Computed values

| compound | space group | theory | reflectivity at 450 nm [%] | reflectivity at 550 nm [%] | reflectivity at 633 nm [%] | reflectivity at 650 nm [%] |
|---|---|---|---|---|---|---|
| Bi2SeSn | P2_1/m | r2SCAN+rVV10 | 52 | 53 | 54 | 56 |
| LiHfAl6 | P4/mmm | r²SCAN | 69 | 64 | 59 | 59 |
| Au2La2Zn3 | C2/m | r²SCAN | 50 | 61 | 65 | 66 |
| NRuSr2Zn | P4/mmm | r²SCAN | 59 | 58 | 57 | 58 |
| CuSeY2 | Cmcm | r²SCAN | 26 | 43 | 54 | 56 |
| Cu4Mg4Y3 | Immm | r²SCAN | 60 | 67 | 65 | 64 |
| B2NbRu5Zr2 | P4/mbm | r²SCAN | 56 | 56 | 56 | 56 |
| Cu2GePt2 | R-3m | r²SCAN | 40 | 52 | 61 | 62 |
| Si4Zn4Zr5 | I4/m | r²SCAN | 52 | 49 | 50 | 50 |
| YSc3Ni8 | P3m1 | r²SCAN | 58 | 62 | 61 | 62 |
| CaNiZn | P6_3/mmc | r²SCAN | 59 | 60 | 61 | 61 |
| In2MgPt8 | Immm | r²SCAN | 56 | 60 | 64 | 64 |